Simulation summary

| compound | symmetry | system | method | remark | longitudinal speed of sound in a polycrystal [km/s] | transverse speed of sound in a polycrystal [km/s] | elastic Debye temperature [K] |
|---|---|---|---|---|---|---|---|
| Y2Se2S | P-1 | - | PBEsol | - | 4.371 | 2.573 | 283.7 |
| Lu2ScSn3O6 | C2/m | - | PBEsol | - | 5.013 | 2.623 | 348.2 |
| InAl2As2P | Pm | - | PBEsol | - | 5.402 | 2.996 | 346.3 |
| Hf3ZrC | Pm-3m | - | PBEsol | - | 4.525 | 2.389 | 300.5 |
| ordered Ba0.25Sr0.25Ca0.5S | Cmmm | - | PBEsol | - | 5.362 | 3.124 | 348.1 |
| K3BiTe4 | I-43m | - | PBEsol | - | 2.001 | 0.982 | 98.76 |
| ordered Sn0.1Ge0.1Si0.8 | Cm | - | GFN1-xTB (tight binding) | - | 6.738 | 3.669 | 428.7 |
| Ca2MoCuN2 | Pmmm | - | PBEsol | doubtful: it relaxed to a cell whose proportions differ from the given one's by over 8% | 6.120 | 3.445 | 453.0 |
| Al3Ga2N4P | Imm2 | - | PET-OMat-S (machine-learned potential) | - | 8.020 | 4.638 | 660.0 |
| cubic perovskite BaNbO3 | Pm-3m | at 15 GPa | PET-OMAD-S (machine-learned potential) | - | 7.305 | 3.856 | 551.0 |
| CaAl2La | Fm-3m | - | PET-OMAD-S (machine-learned potential) | - | 4.630 | 2.610 | 295.0 |
| ordered Sn0.5Si0.25Ge0.25 | Imm2 | - | PET-MAD-S 1.6 (machine-learned potential) | - | 4.338 | 2.461 | 267.9 |
| SnSi5 | C2/m | - | HSE06 | - | 7.095 | 4.231 | 495.9 |
| K6B2As3P | P1 | - | PBEsol | - | 3.486 | 1.807 | 194.6 |
| ordered Cs1.5Rb0.5CuAs0.5P0.5 | Pm | - | PBEsol | - | 2.474 | 1.219 | 129.0 |
| W6SiAs | Pm-3 | - | PET-MAD-S 1.6 (machine-learned potential) | - | 4.986 | 2.787 | 374.6 |
| Ba3GeO5 | P-43m | - | rigid-ion Morse (force field) | - | 4.167 | 2.202 | 270.4 |
| Ni2PtTe6 | R-3 | - | PBEsol | - | 3.518 | 1.940 | 227.5 |
| CaMnCr4Se8 | F-43m | - | MACE-MPA-0 (machine-learned potential) | - | 4.227 | 1.871 | 219.9 |
| Sr2CoIrIn4 | Amm2 | - | PBEsol | - | 3.477 | 1.904 | 222.2 |
| ordered Ti2BiSb2.5As0.5 | Amm2 | - | PBEsol | - | 4.491 | 2.558 | 306.6 |
| VAl2 | Cmmm | - | PBEsol | - | 7.681 | 4.476 | 609.1 |
| Ga4P3N | Cm | - | PBEsol | - | 6.080 | 3.457 | 439.1 |
| Rb6Cl2I3Br | C2 | - | PBEsol | - | 2.485 | 1.364 | 129.7 |
| B4P2AsSb | Amm2 | - | PBEsol | - | 8.150 | 5.195 | 714.0 |
| Rb3KN4F2 | Cm | - | PBEsol | - | 3.534 | 1.945 | 236.6 |
| Ca2HfVSb4 | P2/m | - | PBEsol | - | 3.848 | 2.043 | 230.0 |
| Cd6Si2N | Fm-3m | - | PET-OMAD-S (machine-learned potential) | - | 3.623 | 1.394 | 177.3 |
| TaAgCu4 | F-43m | - | SevenNet-l3i5 (machine-learned potential) | - | 4.428 | 1.933 | 272.2 |
| ordered GaAlTe2.5Se0.5 | P1 | - | PBEsol | - | 3.140 | 1.858 | 196.8 |
| Ba2CrTeO6 | Fm-3m | - | HSE06 | - | 6.393 | 3.758 | 521.2 |
| ordered Ti3Al0.5Ga0.5C | Fm-3m | - | LDA | - | 8.084 | 4.726 | 651.5 |